First-principles data

r2SCAN+SOC gives the (10-10) surface of LuIrSn [P-62m] (12.9 Å film) a vacuum work function of 3.8 eV.
HSE12s predicts that a (110)-oriented film of Mn₂CoZn (ca. 8 Å thick, outermost zinc exchanged for mercury) (remark: doubtful) has a vacuum work function of 4.3 eV.
r²SCAN gives the Zr₃VIn₂C₂ (11-20) surface [P3m1] (slab thickness = 6.5 Å) a vacuum work function of 3.3 eV.
r²SCAN gives the BaIn (010) surface [Cmcm] (slab thickness = 18.7 Å) a vacuum work function of 2.1 eV.
GGA-PBEsol predicts that the (110) surface of Y3Zn2Ga [P4/mmm] (7.5 Å film) has a vacuum work function of 3.7 eV.
vdW-DF predicts that the ScPt₂Zn (110) surface [P4/mmm] (slab thickness = 4.7 Å) (remark: doubtful) has a vacuum work function of 4.0 eV.
HSEsol predicts that the MgInBi (110) surface [F-43m] (slab thickness = 7.4 Å) has a vacuum work function of 3.9 eV.
GGA-PBEsol gives the CaLa (110) surface [P4/nmm] (slab thickness = 10.5 Å) a vacuum work function of 2.8 eV.